## Ti₄AlC₃ [P6₃/mmc], (0001) surface plane, outermost layer Al, subsurface Ti
DFT (r2SCAN) results
WF: 4.3 eV

## wurtzite AlN [P63mc], As on Al's site
hybrid DFT (HSE06) results
remark: further charges may be stable
(2+/0) transition level above the valence band: 3.26 eV
(2+/0) transition level below the conduction band: 2.34 eV
(0/2-) transition level above the valence band: 4.57 eV
(0/2-) transition level below the conduction band: 1.03 eV
(2-/4-) transition level above the valence band: 5.56 eV
(2-/4-) transition level below the conduction band: 0.04 eV